With r²SCAN+rVV10, we obtain for F-43m AlP(110) on R-3m CsICl2(01-12) an ideal work of separation (W_sep) of 0.77 J m-2, a shortest film–substrate distance of 2.13 Å and an interfacial dipole of -0.60 eV.